DFT results

At the r²SCAN level, BaCuHgO4Sr [No. 99] shows a mean atomic volume of 17.4 Å³/atom.

According to r²SCAN, CuLi3Mn2Te4 [No. 111] has a mean atomic volume of 25.6 Å³/atom.

At the r²SCAN level, TaNiBe [Imma] shows a mean atomic volume of 12.0 Å³/atom.

At the r²SCAN+rVV10 level, LiLuTe2 [No. 186] shows a mean atomic volume of 27.5 Å³/atom.

At the r²SCAN level, F6GaTl [No. 148] shows a mean atomic volume of 13.3 Å³/atom.

At the r²SCAN level, NaLa(O2)2 [I-42d] shows a mean atomic volume of 15.1 Å³/atom.

According to r²SCAN, O3ReSr [No. 62] has a mean atomic volume of 12.7 Å³/atom.

At the r²SCAN+U level, Ac3Fe4LaO12 [No. 167] shows a mean atomic volume of 12.6 Å³/atom.

According to r²SCANh, B2MgO6Ti [No. 148] has a mean atomic volume of 9.0 Å³/atom.

At the r²SCAN level, MnNi4RuPt2 [I4/mmm] shows a mean atomic volume of 12.7 Å³/atom.

According to GGA-PBE, Ni2S5Se [No. 4] has a mean atomic volume of 24.6 Å³/atom.

At the r²SCAN level, Cr2InKO8 [No. 148] shows a mean atomic volume of 14.3 Å³/atom.